We ran r2SCAN on r2SCAN+rVV10 geometries on a Cl atom (bonded to Si of the surface) of reacted HCl (split into Cl (on Si) and H (on Si)) on bare Si(111) reconstructed 2×2 with adatoms and rest atoms (surface coverage 0.65 nm⁻²) (remark: the real surface's full reconstruction is left out; other products may be lower) and found that its Bader charge of Cl (ground state) is -0.75 e, its Bader charge of Cl (with the core hole, counting its charge) is -0.03 e and its adsorbate's gain of Bader electrons with the core hole (which overstates the charge transfer) is 0.27.